Computed values

Crystal, Space group, Case, Functional, Remark, Result
ordered GaP₀.₅As₀.₅, Pmc2₁, -, r²SCAN, -, hole conductivity effective mass (directional harmonic mean) 0.224 m0
InNb₈(100) surface, I4/mmm, 19.7 Å thin film, HSEsol, -, E_vac − EF 3.91 eV
LaAlO3, C2/c, "(001) surface, 11.3 Å film", TM, -, IP 4.80 eV
Sc3Pt2Ag3, P-62m, "(10-10) surface, 6.3 Å film", PBEsol, -, E_vac − EF 3.68 eV
ScY₂LaP₄, P2/m, "neutral Scᵢ defect, simulation box of 32 atoms", AM05, -, average DOS within approximately ±0.4 eV of the Fermi level 0.259 states/eV per atom
AlBAs₂(112̄0) surface, R3m, 7.3 Å thin film, LDA, doubtful: it includes the strain energy of another functional's geometry, specific surface energy 0.76 J m-2
WVGeSi₃(110) surface, P4mm, 6.8 Å thin film, r²SCAN+SOC, -, E_vac − EF 4.27 eV
YSc2InN4, Cmmm, -, GW (G0W0@PBEsol), -, calculated largest energy gap near the Fermi level 1.653 eV; calculated HOMO-LUMO gap 1.653 eV
Ti₂LaSrO₆, I4̄2m, "neutral V(La) defect, vs. pure elements, 40 atoms/cell", HSE06, doubtful: it includes the strain energy of another functional's geometry, defect formation enthalpy ΔHf 2.34 eV
CuTi₅Sb₃, P6₃/mcm, "Pb(Sb) defect, 1 out of 12", r²SCAN, -, lattice parameter along the a axis 8.160 Å; c-axis lattice parameter 5.485 Å; average distance from the impurity site to the 9 nearest atoms 2.904 Å; volume change per atom 0.502 %
ordered ZnS₀.₅Se₀.₂₅Te₀.₂₅, Pmm2, "neutral S(Te) defect, vs. pure elements, 32 atoms/cell", PBEsol, -, defect formation enthalpy ΔHf -0.95 eV
CeSeH, P6₃/mmc, "As(Se) defect, 1 out of 8", SOGGA, -, average DOS within approximately ±0.4 eV of the Fermi level 2.171 states/eV per atom; spin polarisation in the vicinity of the Fermi level 72.03 %; net spin magnetisation per cell 6.767 Bohr magnetons; maximum atom-resolved spin moment 0.812 Bohr magnetons
CuNi₃Ca₂Si₂(112̄0) surface, P3m1, 7.9 Å thin film, r²SCAN, doubtful, average DOS within approximately ±0.2 eV of the Fermi level 0.641 states/eV per atom
IrCo₂Mn₃Si₆, C2/m, -, PBEsol, -, average DOS within approximately ±0.4 eV of the Fermi level 0.425 states/eV per atom; GH 101.3 GPa; polycrystalline Young's modulus (Hill) 267.5 GPa; highest Gamma-point phonon wavenumber of the calculated cell 400.9 cm⁻¹; mixing enthalpy with respect to P4/mmm MnCoSi₂ and P4/mmm MnIrSi₂ 11.37 meV/atom; νH 0.320
Al₆Zn₂Ni, P31m, "neutral V(Al) defect (4-fold site), vs. pure elements, 27 atoms/cell", MACE-MPA-0 (machine-learned potential), -, defect formation enthalpy ΔHf 0.85 eV
PtIr₂(0001) surface, P3̄m1, 13.4 Å thin film, HSE06, doubtful: it includes the strain energy of another functional's geometry, specific surface energy 3.09 J m-2
Y3Pd2Zn, P-3m1, "neutral Y vacancy (next to 7 Pd, 6 Y and 1 Zn), 36-atom cell, from the pure elements", optB88-vdW, doubtful: it includes the strain energy of another functional's geometry, defect formation enthalpy ΔHf 1.22 eV
ordered Ta₀.₅Nb₀.₅Mo(010) surface, Cmm2, 9.2 Å thin film, HSE12, doubtful: it includes the strain energy of another functional's geometry, specific surface energy 2.86 J m-2
TaNbMo2C3, R3m, "neutral Nb vacancy, 28-atom cell", PBEsol, -, average DOS within approximately ±0.4 eV of the Fermi level 0.402 states/eV per atom
Pd3Se2, Cmcm, "S substituting for Se (8-fold site), 1 in 12", MACE-MPA-0 (machine-learned potential), -, ΔE_sub 0.32 eV
Cu₂LaSrAs₂(112̄0) surface, P3̄m1, 4.2 Å thin film, PBEsol, -, E_vac − EF 3.09 eV
Pt₃Co₂Fe, Cm, -, r²SCAN, -, average DOS within approximately ±0.4 eV of the Fermi level 0.791 states/eV per atom; spin polarisation in the vicinity of the Fermi level -56.07 %; maximum atom-resolved spin moment 3.127 Bohr magnetons
ε-Fe₃Ge(101̄0) surface, -, 13.1 Å thin film, MACE-MPA-0 (machine-learned potential), -, specific surface energy 1.45 J m-2
high-pressure δ-divanadium pentoxide, -, "Re(V) defect, 1 out of 8", r²SCAN, doubtful, b 4.699 Å; average distance from the impurity site to the 3 nearest atoms 1.776 Å